Simulation summary

clean (-111) face of ZrO2 in the monoclinic phase, C atom (bonded to 3 H and C; one of 4 alike) of intact adsorbed SiH2(NEt2)2, surface concentration Γ = 0.75 nm⁻²; PBEsol ΔSCF on r2SCAN+rVV10 geometries (remark: not checked against measurements); core-level C 1s binding-energy shift (relative to C bonded to 3 H and C in gaseous SiH2(NEt2)2): -0.48 eV
cubic diamond (carbon), substitutional oxygen impurity, -2 charge state, slightly distorted from C2v to Cs; RPBE at r2SCAN's lattice; mean distance from O to 2 C neighbours (for the defect's O): 1.383 Å
Si(100)-(2×1):H with H–Si–Si–H dimers, C atom (in C5H12CuNO; bonded to 3 H and N; one of 2 alike) of the adsorbed product of the step Si-H* + Cu(dmap)2 → Si-Cu(dmap)* + Hdmap (dmap = 1-dimethylamino-2-propoxo), surface concentration Γ = 0.85 nm⁻²; PBEsol ΔSCF on r2SCAN+rVV10 geometries (remark: not checked against measurements; the product may have lower forms); core-level C 1s binding-energy shift (relative to C bonded to 4 H in gaseous CH4): -0.26 eV
V_O in amorphous In-Ge-O (In:Ge = 5:1 at. ratio), mean of the values at the individual sites; HISS (remark: a learned potential made the glass; not checked against measurements; some of its traps are shallow in r2SCAN, and may ionise in a larger cell; leaves out sites that trap nothing; at some sites another trap is over 1 eV lower); transition level below conduction band (+2/0): -0.11 eV; transition level below conduction band (+2/0, after any downhill hop at each charge): -0.23 eV; transition level below conduction band (+2/0, with both charges kept at one site): 0.05 eV
the reaction SiBr2I2* → SiBrI2* + Br* on Si-terminated ZrSi2(021) (axes c < a < b); r2SCAN+rVV10//rev-vdW-DF2 (remark: not checked against measurements); reaction energy (each species adsorbed separately): -1.89 eV
beta-silicon nitride, substitutional magnesium on the silicon site adjacent to substitutional titanium on the silicon site, net charge -2 e; r²SCAN (remark: such values missed their lab check); initial-state Si 2p binding-energy shift from the perfect crystal (one atom 3.9 Å from the defect's centre, the higher in value of 2 sorts there): -0.94 eV; initial-state Si 2p binding-energy shift from the perfect crystal (one atom 4.1 Å from the defect's centre): -0.78 eV; initial-state N 1s binding-energy shift from the perfect crystal (one atom 4.4 Å from the defect's centre): -0.42 eV
TaCl5 adsorbed on bare GaAs(110), coverage 0.74 per nm², intact; r2SCAN+rVV10; net Bader charge on the adsorbate: -0.29 e; vacuum level shift on adsorption: 0.20 eV
F/H-terminated GaN(10-10) (one F per surface Ga, one H per surface N), etch step *GaF + *NH + HF(g) + HF(g) → *GaF-F + *NH-H + HF(g) (HF splitting its H-F bond over GaF and NH, with a second HF as the proton's relay), 0.99 nm² supercell; rev-vdW-DF2//r2SCAN+rVV10 (remark: not checked against measurements; a better way to the gas may need less; a higher saddle may lie on the way; a lower path may exist; the saddle covers only a later part of the step); overall barrier (largest rise from any state to a later one, desorption included): 2.36 eV
an O vacancy near the interface of SiO2 on Si(111), 2.4 Å into the amorphous SiO2 from interface 1, at a site bonded to 2 Si; r²SCAN (remark: one site in one model; the carrier is trapped on other atoms nearby; its rebonding leaves an atom further out short of a bond; the same calculation in HSE06 missed its lab check); effective correlation energy U (charge +1): -0.75 eV
reaction [Au(C2H3N3)(H2O)3]³⁺ ⇌ [Au(C2H3N3)(OH)(H2O)2]²⁺ + H⁺ in aqueous solution, ligand, in any protonation state: 1,2,4-triazole; PBE0-D3(BJ)/SMD//B3LYP-D4 with no outer waters and a literature proton hydration energy (remark: the same calculation in ωB97M-V/SMD missed its lab check; the method's mean absolute error on like measurements is 4.1 log units); pKa at 25 °C: -15.4
SiO2 on the polar faces of 4H-SiC, added N atom (bonded to 3 Si at 1.77 to 1.78 Å; 0.9 Å into the 4H-SiC from the interface at the C face (000-1) of 4H-SiC) at a C dangling bond (backed by three Si) with N in place of the C (charge 0; 0.9 Å into the 4H-SiC from the interface at the C face (000-1) of 4H-SiC) in a stack; HSE06 (remark: one small model of the interface); intrinsic-atomic-orbital (IAO) charge of N (ground state): -1.04 e
(2×1)-reconstructed Ge(100) carrying one H on every dimer atom and 1.6 adsorbed HCl/nm², surface unit cell of 1.28 nm²; r2SCAN+rVV10 (remark: a rebuilt layer, which a real surface needn't reach; from a provisional projection); mean Cl-Ge ICOHP (added Cl bonded to 1 Ge): -6.05 eV; mean Cl-Ge bond order ICOBI (added Cl bonded to 1 Ge): 0.85
Al[CH3CH(CH2)CH3]3Cl adsorbate on the Al-terminated NiAl(100) slab; rev-vdW-DF2 (remark: this method missed its lab check); formation energy (against Al(s), CH4(g), HCl(g) and H2(g)): 4.31 eV
fluorinated α-phase Al2O3(0001) with 15.3 F per square nanometre, ligand transfer F* + BI3 → I* + BFI2, which hands I to a top Al atom (originally bonded to 3 O and 3 F), surface unit cell of 1.37 nm²; r2SCAN+rVV10 (remark: a surface atom is also pulled from its site; the product has a lower form); zero-point correction to the reaction energy (from the separated reactants to the separated products): -0.01 eV
4H-SiC (P63mc), S on C's site next to interstitial O, 4H polytype, charge +1, spin 1/2, on the quasi-cubic site of C, about C1 symmetry, nucleus: C with 4 Si at 1.87 to 1.89 Å, 2.75 Å from the atom with the most spin; r2SCAN on HSE06 geometries (remark: this charge is never the stable one; in a test radical the isotropic part was over 25% off the all-electron value); isotropic ¹³C hyperfine coupling a: 25.7 MHz; axial ¹³C hyperfine coupling b (A∥ = a + 2b): 4.69 MHz
clean GaSb(110), reaction Al(CH3)3(g) → Al(CH3)2* + CH3* (dissociative adsorption; Al(CH3)2 goes to the Sb atom and CH3 to the Ga atom) at two bonded surface atoms (bare Ga and bare Sb), 1.58 nm² cell; ωB97M-V//r2SCAN+rVV10 (remark: not checked against measurements); adsorption energy before reaction (negative if bound): -0.86 eV; reaction energy (from the separated reactants to the product): -1.20 eV
MgO (Fm-3m), Cr on Mg's site, charge +2, spin 1, about C2h symmetry, nucleus: Mg with 6 O at 2.06 to 2.14 Å, 3.01 Å from the atom with the most spin, mean of 8 alike; PBEsol on HSE06 geometries (remark: the isotropic part lacks core polarization); isotropic ²⁵Mg hyperfine coupling a: -1.18 MHz; axial ²⁵Mg hyperfine coupling b (A∥ = a + 2b): -0.22 MHz
reaction Rh(EtCp)(cod)* → Rh(cyclo[C(CHCH3)CHCHCHCH])(cod)* + H* on Rh(211) precovered with 11.2 H per nm², 1.78 nm² cell, cod: 1,5-cyclooctadiene; RPBE//rev-vdW-DF2; energy of the transition state relative to the gas-phase reactant: 1.88 eV; energy of the transition state less that on the clean surface, both relative to the gas: 0.85 eV
a-InGaZnO4 cooled at a rate of 3 × 10¹² K/s, O atom (neighbours Zn at 1.96 Å (which has 5 O), Zn at 1.99 Å (4 O), Zn at 2.00 Å (4 O), In at 2.21 Å (6 O)), defect-free, melt-quenched sample 6, broadened by 1 eV, energy scale aligned to the experimental peak of ZnO; LAK with a full core hole on r2SCAN geometries (remark: such values missed their lab check; a learned potential made the glass); onset of the O K-edge absorption (where the cross-section reaches 0.25 Mb): 531.62 eV; centroid of the O K-edge absorption (over 528 to 548 eV): 538.55 eV; peak energy of the O K-edge absorption (1st of 4 peaks): 533.9 eV; peak energy of the O K-edge absorption (2nd of 4 peaks): 537.3 eV; peak energy of the O K-edge absorption (3rd of 4 peaks): 539.4 eV; peak energy of the O K-edge absorption (4th of 4 peaks): 542.7 eV
α-cristobalite SiO2(101) with 4.9 F per nm², then modified (added HF: 0.6 per nm²), recoil ejection of OH from the surface, kick along the outward normal to the group OH as a whole, which has 1 O-Si bond to the surface and whose O lies 0.61 Å below the highest atom, 1.63 nm² cell at 0 K, one trajectory after a recoil of 8.219 eV; r2SCAN molecular dynamics; gain in potential energy (at 5.74 fs): 1.37 eV; gain in potential energy (at 12.31 fs): 3.15 eV; gain in potential energy (at 20.28 fs): 4.73 eV; gain in potential energy (at 31.49 fs): 5.88 eV; gain in potential energy (at 47.81 fs): 6.36 eV; gain in potential energy (at 70.31 fs): 6.90 eV
amorphous indium-gallium oxide (1:2 In:Ga), Ga atom (bonded to 5 O; 2.56 Å from the defect) at an O vacancy holding two H (charge +2; as one H on metal and a hydroxyl; the missing O was bonded to 2 In and 1 Ga; nearest metals Ga at 1.9 Å, In at 2.7 Å, Ga at 3.0 Å, Ga at 3.2 Å and In at 3.4 Å); LAK on r2SCAN geometries (remark: such values missed their lab check; a learned potential made the glass); quadrupole coupling C_Q of ⁷¹Ga: -11.5 MHz
the aqueous cleavage of the Si-O bond of Si(OSiH3)2(NH2)-OSiH3 (a cluster model of silicon oxynitride) by H3PO4, 3 further explicit waters, etchant at 1 mol/L, associative path; ωB97M-V/SMD//B3LYP-D4 (remark: this method missed its lab check; probably overstates the barrier, as another protonated group would leave first; rough, as its top isn't a saddle); gas-phase electronic part of the Gibbs energy barrier at 25 °C: 94.1 kJ/mol; continuum solvation part of the Gibbs energy barrier at 25 °C: -43.8 kJ/mol; zero-point part of the Gibbs energy barrier at 25 °C: -1.4 kJ/mol; entropic (-TΔS) part of the Gibbs energy barrier at 25 °C: 7.0 kJ/mol
oxidation of the Si-Si bond in the silicon cluster model SiH(SiH3)2-SiH3 by H2O2 in aqueous solution, 1 further explicit water, etchant at 1 mol/L, an alternative to the lowest path found, one-step oxidation; LC-ωPBE-D3(BJ)/SMD//B3LYP-D4 (remark: this method missed its lab check); Gibbs energy barrier at 25 °C (largest rise from the reactants or any minimum reached first): 164.4 kJ/mol
a-InGaZnO (In:Ga:Zn = 2:1:2), O atom (bonded to 2 In, 1 Ga and 1 Zn at 1.91 to 2.30 Å), undefected host, quenched structure no. 7; LAK on r2SCAN geometries (remark: such values missed their lab check; a learned potential made the glass); quadrupole coupling C_Q of ¹⁷O: 2.57 MHz
Ru36Al24N40 as a non-crystalline solid, quenched from the melt; PBEsol (remark: some light atoms bonded to each other; its elements have begun to separate, so it may depend on the cell's size; a learned potential made the glass); density: 6.63 g/cm³
gas-phase dissociative ionization e⁻ + Mo(NtBu)Br → MoBr + NtBu⁺ (rearranged) + 2 e⁻; CCSD(T)//ωB97X-D3(BJ) (remark: not checked against measurements; some of this molecule's thresholds have a large triples correction); thermochemical threshold energy at 0 K: 11.08 eV
the second intermediate in the aqueous cleavage of the Si-Si bond of SiF3-Si(OH)3 (a cluster model of silicon) by HF2⁻, 3 further explicit waters, etchant at 1 mol/L, associative path; at this point: adduct; B3LYP-D4/C-PCM; Si-Si distance (bond to the leaving group): 2.388 Å
clean cubic TaN(100) in a distorted geometry, surface Ta atom (bonded to 5 N, and to Cl of the adsorbate; 0.7 Å below the adsorbate-free surface's top heavy atom) beside reacted MoOCl4 (split into Cl4Mo (on N and Ta) and O (on Ta)), surface concentration Γ = 0.65 nm⁻²; RPBE ΔSCF on r2SCAN+rVV10 geometries (remark: its lab check passed, but had no case like this; the thin slab distorts; the surface is metastable, as it has a lower form; the slab is probably too thin, so it may be 0.4 eV off; other products may be lower); core-level Ta 4f7/2 binding-energy shift (relative to the substrate's own line): -0.05 eV
cubic TiC (titanium monocarbide) (Fm-3m), dissolved Hf, chemical potentials bounded by the elemental phases or spontaneous vacancy formation, competing compounds not considered; PBEsol on r2SCAN geometries (remark: the same calculation in r2SCAN missed its lab check; this route is in doubt); equilibrium activation energy of diffusion by Ti vacancies, from its most stable site (Ti-rich): 10.83 eV; equilibrium activation energy of diffusion by Ti vacancies, from its most stable site (C-rich): 10.16 eV
a 2-atom Nb cluster on hydroxylated monoclinic HfO2(-111), with 2.3 terminal OH and 2.3 bridging OH per nm², unreacted with the surface; r2SCAN+rVV10 (remark: this method missed its lab check; rests on an intact structure that is metastable against reacting with the surface; the heaped form may be barely stable, or a saddle); energy of the heaped or upright form less the flat-lying form: 2.07 eV
hexagonal NbB2 (niobium diboride) (P6/mmm), lithium interstitial defect; optB86b-vdW on r2SCAN geometries (remark: not checked against measurements; it pushes an atom of B off its site); solution energy (against bulk Li): 6.15 eV
In2O3 (cubic, Ia-3) with a substitutional As content of 9.5×10²⁰/cm³ (3.12% of In lattice sites), ordered array of neutral impurities, 6 nearest-neighbor O, pure host's r2SCAN lattice, local symmetry 1, spin-orbit coupling neglected; LAK on r2SCAN geometries (remark: not checked against measurements; another form is close in energy, and other methods may prefer it); band velocity relative to the undoped band's (corrected for the array's band folding, conduction band, at the level that one electron per dopant would reach): 0.93; spectral weight kept by the unfolded band (conduction band, at the level that one electron per dopant would reach): 86 %; share of the band on As (conduction band, at the level that one electron per dopant would reach): 1.8 %; share of the band on the replaced atom before doping (conduction band, at the level that one electron per dopant would reach): 1.7 %